Simulation summary

With LAK on r2SCAN geometries, we obtain for an O atom (bonded to 2 In and 2 Ga; 2.79 Å from the defect) at interstitial H (charge +1; as a hydroxyl; nearest metals Ga at 2.4 Å, In at 2.6 Å, Ga at 2.7 Å, Ga at 2.7 Å and In at 3.2 Å) in amorphous In-Ga-Zn oxide (In:Ga:Zn = 3:2:1) (remark: such values missed their lab check; a learned potential made the glass) a ¹⁷O C_Q of 3.24 MHz.
With r2SCAN with semicore states, we obtain for an O atom (bonded to 4 In at 2.08 to 2.37 Å) in amorphous In-Zn oxide (In:Zn = 5:1) (defect-free, quenched sample 4) (remark: such values missed their lab check; a learned potential made the glass) a ¹⁷O C_Q of 3.30 MHz.
Calculations on an O atom (bonded to 4 Zn; 3.77 Å from the defect) at interstitial H (charge +1; as a hydroxyl; nearest metals Zn at 2.4 Å, Zn at 2.4 Å, Zn at 2.6 Å, Zn at 2.6 Å and In at 2.6 Å) in amorphous InZnO_x (In/Zn = 1/3) with LAK on r2SCAN geometries (remark: such values missed their lab check; a learned potential made the glass) yield a ¹⁷O C_Q of -1.32 MHz.
With DFT-r2SCAN, we obtain for an O atom (bonded to 1 Ga and 2 Zn; 2.89 Å from the defect) at an O vacancy (charge +2; the missing O was bonded to 3 Ga; nearest metals Ga at 2.7 Å, Ga at 2.7 Å, Ga at 3.3 Å, Zn at 3.3 Å and Ga at 3.3 Å) in amorphous Ga-Zn oxide (Ga:Zn = 2:1) (remark: such values missed their lab check; a learned potential made the glass) a ¹⁷O C_Q of 4.74 MHz and a quadrupolar asymmetry parameter η$_Q$ of 0.89.
Calculations on an O atom (bonded to 1 In and 2 Ga; 2.96 Å from the defect) at an O vacancy holding one H (charge +1; as H on metal; the missing O was bonded to 3 Ga; nearest metals Ga at 1.9 Å, Ga at 2.1 Å, Ga at 2.4 Å, Ga at 3.4 Å and Ga at 3.6 Å) in amorphous InGaO_x (In/Ga = 1/5) with LAK on r2SCAN geometries (remark: such values missed their lab check; a learned potential made the glass; includes a lasting rearrangement of the glass) yield a ¹⁷O C_Q of 4.01 MHz.
Calculations on an O atom (bonded to 3 In and 1 Zn; 3.14 Å from the defect) at interstitial H (charge -1; as H on metal; nearest metals Zn at 1.6 Å, Zn at 1.8 Å, Zn at 2.5 Å, In at 2.9 Å and Zn at 3.3 Å) in amorphous InZnO_x (In/Zn = 1/2) with HSE06 on r2SCAN geometries (remark: such values missed their lab check; a learned potential made the glass; usually not the lowest form at this charge) yield a ¹⁷O C_Q of -2.00 MHz.
Calculations on an O atom (bonded to 2 Ga and 1 Zn; 3.35 Å from the defect) at an O vacancy (charge +2; the missing O was bonded to 3 Ga; nearest metals Ga at 1.9 Å, Ga at 2.8 Å, Ga at 2.9 Å, Ga at 3.1 Å and Ga at 3.6 Å) in amorphous GaZnO_x (Ga/Zn = 5/1) with LAK on r2SCAN geometries (remark: such values missed their lab check; a learned potential made the glass; includes a lasting rearrangement of the glass; the sign means little, as η is near 1) yield a ¹⁷O C_Q of -5.48 MHz.
Calculations on an O atom (bonded to 2 Ga and 1 Zn; 3.82 Å from the defect) at interstitial H (charge +1; as a hydroxyl; nearest metals Ga at 2.4 Å, Zn at 2.5 Å, In at 2.9 Å, Zn at 3.0 Å and Ga at 3.3 Å) in amorphous InGaZnO4 (cooled at 3 K/ps) with DFT-r2SCAN (remark: such values missed their lab check; a learned potential made the glass) yield a ¹⁷O C_Q of 4.43 MHz and a quadrupolar asymmetry parameter η$_Q$ of 0.16.